Calculated properties

CeClHI [P3̄m1, #164]; r2SCAN+rVV10; mh* (ab plane): 3.4 mₑ
Cr₃S₅Tl [C2/m, #12]; r2SCAN meta-GGA; hole eff. mass (15° from c): 0.76 mₑ; effective mass of holes at 15° to the bc-plane normal: 1.4 mₑ; hole mass along the b-axis: 2.7 mₑ
F₆MgPt [C2/m, #12]; r2SCAN+rVV10; hole effective mass mh* at 8° to the [101̄] axis: 2.8 mₑ; hole effective mass mh* at 8° to the [101] axis: 3.7 mₑ
Ba₂H₆Pd [Cmce, #64]; r2SCAN meta-GGA; effective mass of holes in the c direction: 0.47 mₑ; hole mass along the b-axis: 0.48 mₑ; m*h,a: 44 mₑ